Simulation summary

## trigonal CoIrRu (#156)
r2SCAN meta-GGA results
calculated E$_{gap}$: 0.0 eV

## hexagonal cadmium telluride
DFT-LDA results
harmonic mean of the directional hole effective masses: 0.110 mₑ
expt.: CdTe (F-43m): hole mass 0.72 m_e